Computed values

With HSE06@PBE, we obtain for PbCdSe2 (Cm) a theoretical bandgap of 0.4 eV.
Calculations on CoNiSn2 (Pmm2) with GGA-PBE yield a theoretical bandgap of 0.0 eV.